We ran PET-OMat-S (machine-learned potential) on Co$_{4}$Ni (I4/m) and found that its Hill shear modulus is 94.65 GPa, its Young's modulus (Voigt–Reuss–Hill average) is 239.4 GPa, its elastic stiffness constant C$_{11}$ is 275.0 GPa, its elastic stiffness constant C$_{12}$ is 105.0 GPa, its elastic stiffness constant C$_{13}$ is 131.0 GPa and its elastic stiffness constant C$_{33}$ is 240.6 GPa.
We ran DFT-PBEsol on NaAgGa$_{2}$Te$_{4}$ (I-42m) and found that its Hill shear modulus is 9.00 GPa, its Young's modulus (Voigt–Reuss–Hill average) is 24.99 GPa, its elastic stiffness constant C$_{11}$ is 43.11 GPa, its elastic stiffness constant C$_{12}$ is 34.28 GPa, its elastic stiffness constant C$_{13}$ is 31.26 GPa and its elastic stiffness constant C$_{33}$ is 58.79 GPa.
We ran PET-OMAD-S (machine-learned potential) on TiRu$_{5}$Al$_{4}$ (P4/mmm) and found that its Hill shear modulus is 100.1 GPa, its Young's modulus (Voigt–Reuss–Hill average) is 258.1 GPa, its elastic stiffness constant C$_{11}$ is 321.3 GPa, its elastic stiffness constant C$_{12}$ is 148.2 GPa, its elastic stiffness constant C$_{13}$ is 146.0 GPa and its elastic stiffness constant C$_{33}$ is 318.5 GPa.
When Zr3Ti5Co2Ag6 (I4mm) is calculated with MACE-MPA-0 (machine-learned potential), the Hill shear modulus is 29.67 GPa, the Young's modulus (Voigt–Reuss–Hill average) is 81.61 GPa, the highest zone-center phonon frequency of the computed cell is 262.0 cm^-1, the alloy formation enthalpy from the P4/mmm parent compounds Ti$_{4}$CoAg$_{3}$ and Zr$_{4}$CoAg$_{3}$ is -7.562 meV atom⁻¹, the Poisson's ratio (Voigt–Reuss–Hill average) is 0.375 and the polycrystalline P-wave velocity is 4.407 km s⁻¹.
We ran MACE-MPA-0+D3(BJ) (machine-learned potential) on Y$_{4}$AlGa$_{3}$O$_{12}$ (P-1) and found that its Hill shear modulus is 92.99 GPa, its Young's modulus (Voigt–Reuss–Hill average) is 240.0 GPa, its highest zone-center phonon frequency of the computed cell is 675.2 cm^-1, its alloy formation enthalpy from the Pnma parent compounds YGaO$_{3}$ and YAlO$_{3}$ is 4.925 meV atom⁻¹, its Poisson's ratio (Voigt–Reuss–Hill average) is 0.291 and its polycrystalline P-wave velocity is 7.285 km s⁻¹.
We ran PET-OMat-S (machine-learned potential) on Mg$_{2}$HfZr$_{3}$In$_{2}$ (Fmmm) and found that its Hill shear modulus is 39.13 GPa, its Young's modulus (Voigt–Reuss–Hill average) is 101.2 GPa, its highest zone-center phonon frequency of the computed cell is 280.3 cm^-1, its alloy formation enthalpy from the P4/mmm parent compounds MgZr$_{2}$In and MgHf$_{2}$In is -1.428 meV atom⁻¹, its Poisson's ratio (Voigt–Reuss–Hill average) is 0.293 and its polycrystalline P-wave velocity is 4.383 km s⁻¹.
When BaZn$_{2}$InSn (P4/nmm) is calculated with PET-OMAD-S (machine-learned potential), the Hill shear modulus is 14.88 GPa, the Young's modulus (Voigt–Reuss–Hill average) is 40.35 GPa, the elastic stiffness constant C$_{11}$ is 76.68 GPa, the elastic stiffness constant C$_{12}$ is 24.25 GPa, the elastic stiffness constant C$_{13}$ is 35.41 GPa and the elastic stiffness constant C$_{33}$ is 77.34 GPa.
When RuPd$_{3}$Si$_{3}$Ge (Pm) is calculated with PET-MAD-S 1.6 (machine-learned potential), the Hill shear modulus is 63.29 GPa, the Young's modulus (Voigt–Reuss–Hill average) is 166.0 GPa, the highest zone-center phonon frequency of the computed cell is 376.7 cm^-1, the alloy formation enthalpy from the Pm parent compounds RuPd$_{3}$Ge$_{4}$ and RuPd$_{3}$Si$_{4}$ is 20.68 meV atom⁻¹, the Poisson's ratio (Voigt–Reuss–Hill average) is 0.311 and the polycrystalline P-wave velocity is 5.323 km s⁻¹.
When La$_{6}$InSn$_{2}$ (P-62m) is calculated with PET-OMat-S (machine-learned potential), the Hill shear modulus is 11.72 GPa, the Young's modulus (Voigt–Reuss–Hill average) is 31.84 GPa, the elastic stiffness constant C$_{11}$ is 55.03 GPa, the elastic stiffness constant C$_{12}$ is 33.46 GPa, the elastic stiffness constant C$_{13}$ is 33.50 GPa and the elastic stiffness constant C$_{33}$ is 37.50 GPa.
When Sb$_{2}$ScAlO$_{6}$ (R3m) is calculated with DFT-r2SCAN, the Hill shear modulus is 44.64 GPa, the Young's modulus (Voigt–Reuss–Hill average) is 116.8 GPa, the elastic stiffness constant C$_{11}$ is 217.3 GPa, the elastic stiffness constant C$_{12}$ is 100.8 GPa, the elastic stiffness constant C$_{13}$ is 38.64 GPa and the elastic stiffness constant C$_{33}$ is 154.9 GPa.
We ran EAM (force field) on ZrTi$_{2}$Fe$_{2}$Cu (I4mm) and found that its Hill shear modulus is 50.14 GPa, its Young's modulus (Voigt–Reuss–Hill average) is 134.2 GPa, its highest zone-center phonon frequency of the computed cell is 293.4 cm^-1, its alloy formation enthalpy from the P4/mmm parent compounds Zr$_{3}$Fe$_{2}$Cu and Ti$_{3}$Fe$_{2}$Cu is -39.13 meV atom⁻¹, its Poisson's ratio (Voigt–Reuss–Hill average) is 0.339 and its polycrystalline P-wave velocity is 5.482 km s⁻¹.
When K$_{2}$SrCdBi$_{2}$ (P-4m2) is calculated with PET-OMAD-S (machine-learned potential), the Hill shear modulus is 9.97 GPa, the Young's modulus (Voigt–Reuss–Hill average) is 25.19 GPa, the alloy formation enthalpy from the P4/nmm parent compounds KSrBi and KCdBi is -18.67 meV atom⁻¹, the Poisson's ratio (Voigt–Reuss–Hill average) is 0.264, the polycrystalline P-wave velocity is 2.450 km s⁻¹ and the shear sound speed (polycrystalline) is 1.388 km s⁻¹.
When ZrCoPt$_{2}$ (I4/mmm) is calculated with SevenNet-l3i5 (machine-learned potential), the Hill shear modulus is 63.58 GPa, the Young's modulus (Voigt–Reuss–Hill average) is 172.4 GPa, the elastic stiffness constant C$_{11}$ is 244.7 GPa, the elastic stiffness constant C$_{12}$ is 165.1 GPa, the elastic stiffness constant C$_{13}$ is 172.3 GPa and the elastic stiffness constant C$_{33}$ is 297.4 GPa.
We ran PET-OMAD-S (machine-learned potential) on Zr$_{2}$TiN$_{2}$ (C2/m) and found that its Hill shear modulus is 110.1 GPa, its Young's modulus (Voigt–Reuss–Hill average) is 275.9 GPa, its Poisson's ratio (Voigt–Reuss–Hill average) is 0.253, its polycrystalline P-wave velocity is 7.155 km s⁻¹, its shear sound speed (polycrystalline) is 4.116 km s⁻¹ and its Debye characteristic temperature from elastic data is 575.8 K.
We ran MACE-MPA-0 (machine-learned potential) on Ti5CuNi2 (I4/mmm) and found that its Hill shear modulus is 38.81 GPa, its Young's modulus (Voigt–Reuss–Hill average) is 105.8 GPa, its highest zone-center phonon frequency of the computed cell is 258.3 cm^-1, its Poisson's ratio (Voigt–Reuss–Hill average) is 0.363, its polycrystalline P-wave velocity is 5.458 km s⁻¹ and its shear sound speed (polycrystalline) is 2.529 km s⁻¹.
We ran DFT-PBEsol on Cs2Sn2O3 (R-3m) and found that its Hill shear modulus is 18.24 GPa, its Young's modulus (Voigt–Reuss–Hill average) is 43.91 GPa, its elastic stiffness constant C$_{11}$ is 79.59 GPa and its elastic stiffness constant C$_{12}$ is 21.18 GPa.
We ran DFT-PBEsol on K4SrCd3Bi4 (I-42m) and found that its Hill shear modulus is 10.02 GPa, its Young's modulus (Voigt–Reuss–Hill average) is 25.67 GPa, its highest zone-center phonon frequency of the computed cell is 150.6 cm^-1, its alloy formation enthalpy from the P4/nmm parent compounds KSrBi and KCdBi is -4.836 meV atom⁻¹, its Poisson's ratio (Voigt–Reuss–Hill average) is 0.281 and its polycrystalline P-wave velocity is 2.436 km s⁻¹.
We ran DFT (LDA) on Fe$_{4}$NiAl$_{3}$ (Cmmm) (remark: doubtful) and found that its Hill shear modulus is 125.7 GPa, its Young's modulus (Voigt–Reuss–Hill average) is 317.5 GPa, its highest zone-center phonon frequency of the computed cell is 427.4 cm^-1, its Poisson's ratio (Voigt–Reuss–Hill average) is 0.263, its polycrystalline P-wave velocity is 7.472 km s⁻¹ and its shear sound speed (polycrystalline) is 4.239 km s⁻¹.
When NaAgTeI$_{6}$ (R3) is calculated with r2SCAN+D3(BJ), the Hill shear modulus is 7.18 GPa, the Young's modulus (Voigt–Reuss–Hill average) is 18.41 GPa, the alloy formation enthalpy from the R-3 parent compounds Ag$_{2}$TeI$_{6}$ and Na$_{2}$TeI$_{6}$ is 2.579 meV atom⁻¹ and the Poisson's ratio (Voigt–Reuss–Hill average) is 0.282.
When SrPtGa3 (I4mm) is calculated with PET-OMat-S (machine-learned potential), the Hill shear modulus is 25.24 GPa, the Young's modulus (Voigt–Reuss–Hill average) is 67.22 GPa, the elastic stiffness constant C$_{11}$ is 100.4 GPa, the elastic stiffness constant C$_{12}$ is 34.89 GPa, the elastic stiffness constant C$_{13}$ is 55.32 GPa and the elastic stiffness constant C$_{33}$ is 115.5 GPa.
We ran MACE-MPA-0 (machine-learned potential) on BaPbIn$_{4}$O$_{8}$ (P2/m) and found that its Hill shear modulus is 29.17 GPa, its Young's modulus (Voigt–Reuss–Hill average) is 79.44 GPa, its highest zone-center phonon frequency of the computed cell is 572.0 cm^-1, its alloy formation enthalpy from the R-3m parent compounds PbIn$_{2}$O$_{4}$ and BaIn$_{2}$O$_{4}$ is -12.57 meV atom⁻¹, its Poisson's ratio (Voigt–Reuss–Hill average) is 0.362 and its polycrystalline P-wave velocity is 4.554 km s⁻¹.
We ran SevenNet-0 (machine-learned potential) on MgZr$_{6}$Bi$_{2}$ (P-62m) and found that its Hill shear modulus is 18.80 GPa, its Young's modulus (Voigt–Reuss–Hill average) is 52.85 GPa, its elastic stiffness constant C$_{11}$ is 126.4 GPa, its elastic stiffness constant C$_{12}$ is 83.43 GPa, its elastic stiffness constant C$_{13}$ is 84.48 GPa and its elastic stiffness constant C$_{33}$ is 94.27 GPa.
We ran PET-MAD-S 1.6 (machine-learned potential) on Al2PN (Cm) and found that its Hill shear modulus is 73.78 GPa, its Young's modulus (Voigt–Reuss–Hill average) is 187.2 GPa, its Poisson's ratio (Voigt–Reuss–Hill average) is 0.269, its empirically predicted hardness H$_{V}$ is 11.14 GPa, its polycrystalline P-wave velocity is 9.136 km s⁻¹ and its shear sound speed (polycrystalline) is 5.138 km s⁻¹.
We ran PET-OMat-S (machine-learned potential) on ScCrW$_{4}$ (Cm) and found that its Hill shear modulus is 79.50 GPa, its Young's modulus (Voigt–Reuss–Hill average) is 212.2 GPa, its highest zone-center phonon frequency of the computed cell is 289.7 cm^-1, its alloy formation enthalpy from the C2/m parent compounds ScCr$_{5}$ and ScW$_{5}$ is 4.332 meV atom⁻¹, its Poisson's ratio (Voigt–Reuss–Hill average) is 0.335 and its polycrystalline P-wave velocity is 4.720 km s⁻¹.